Task: estimate the DFT (LDA) result for Zn substituting for Al in Ca2LaAlN (P2/m) (1 in 6).
Answer: electronic density of states near the Fermi level (within about 0.4 eV) 0.782 states/eV per atom

Q: What does DFT (PBEsol) give for SrCaYAgSe₄ (P2/m)?
A: The atomic volume is 25.4 Å³ per atom.

Task: estimate the DFT (r2SCAN) result for substitutional C on the N site in Sc₃InN₂ (P6₃/mmc) (1/12 substitution).
Answer: energy of substitution 2.53 eV

Task: estimate the DFT (PBEsol) result for a thin film exposing the (110) face of cerium dicarbide (approximately 10 Å thick).
Answer: electronic density of states near the Fermi level (within about 0.2 eV) 1.764 states/eV per atom

Q: What does DFT (PBEsol) give for Mg₄Hf₄CuAg₃Zn₄ (P4̄3m)?
A: The energy relative to the composition-weighted average of MgHfCuZn and MgHfAgZn in their F4̄3m forms is -0.448 meV/atom.

Q: What does HSE12s give for V4Mo (R-3m)?
A: The theoretical band gap is 0.00 eV.

Task: estimate the PET-MAD-S 1.6 (machine-learned potential) result for MgPb3S4 (R-3m).
Answer: formation energy from the elements -0.91 eV per atom

Task: estimate the MS-PBEl result for a RuRh₂(001) slab (I4/mmm) (slab thickness = 22.7 Å).
Answer: electronic density of states near the Fermi level (within about 0.2 eV) 1.015 states/eV per atom